According to DFT-r2SCAN, silicon interstitial at the Lomer edge dislocation in Si (Fd3̄m) (Burgers vector 1/2⟨110⟩, line along ⟨110⟩, glide plane (001), core structure: 5/7 ring, one defect per 15.4 Å of line) (remark: this method missed its lab check; the crystal between the cell's cores is strongly sheared) has a binding energy to the dislocation (positive if they attract, Fermi level at mid-gap, charge 0 at the core and +2 in the bulk) of 2.00 eV, a binding energy to the dislocation (positive if they attract, charge 0) of 2.11 eV and a binding energy to the dislocation (positive if they attract, charge -1) of 2.56 eV.